Calculated properties

[DFT-r2SCAN] Co3Hf2Zr [P4/mmm, no. 123] (remark: doubtful): lowest optical phonon at the zone centre (negative if imaginary) = 74.28 cm⁻¹
[DFT (LDA)] MoSi2-type AlAu2 [I4/mmm, no. 139], (101) surface, 15.6 Å thick film: work function = 5.06 eV
[AM05] CrSn2 [Fddd, no. 70] (remark: not the ground state): magnetic moment = 0.92 μB per atom
[optPBE-vdW] Nb6PdTa5 [Immm, no. 71], (001) surface, 20.6 Å thick film (remark: doubtful: it includes the strain energy of another functional's geometry): surface energy = 2.56 J/m²
[rVV10] PdPtSe4 [C2/m, no. 12]: density of states within about 0.2 eV of the Fermi level = 0.369 states/eV per atom
[MS1] InNSc2 [Cmcm, no. 63], (001) surface, 6.7 Å thick film: density of states within about 0.2 eV of the Fermi level = 0.540 states/eV per atom
[WC] hR24-tungsten triboride [R-3m, no. 166] (remark: doubtful: it includes the strain energy of another functional's geometry): formation energy = -0.32 eV per atom
[r²SCAN+rVV10] Co7Rh4Ru3 [P3m1, no. 156]: density of states within about 0.4 eV of the Fermi level = 0.994 states/eV per atom, spin polarisation near the Fermi level = -20.15 %, largest spin moment on one atom = 2.039 μB
[SCAN+rVV10] CaRu2O6 [P-31m], (11-20) surface, 10.4 Å film (remark: doubtful: it includes the strain energy of another functional's geometry): surface energy = 1.05 J/m²
[PBEsol+U] Sc6MnAs2 [P-62m]: density of states within about 0.4 eV of the Fermi level = 0.882 states/eV per atom
[DFT-r2SCAN] Nb6Al7 [R-3m]: formation energy = -0.40 eV per atom
[DFT-PBEsol] ScAlTa2O8 [P1] (remark: doubtful): electron effective mass = 2.57 electron masses
[DFT-r2SCAN] O12Rh2Y5 [C2/m, no. 12]: volume = 13.1 Å³ per atom
[PBEsol+U] 2H-strontium nickelate: volume = 11.4 Å³ per atom
[DFT-r2SCAN] IrNb [P4/mmm, no. 123], Sc substituting for Ir, sublattice concentration 1/16: substitution energy = 1.25 eV
[DFT-PBEsol] Ag4GeHg2S8Si [Pm, no. 6]: hole mass (harmonic mean over directions) = 0.408 m_e, median energy of the optical transitions = 4.338 eV, energy of mixing from Ag2HgSiS4 and Ag2HgGeS4 in the Pmn21 structure = 0.514 meV/atom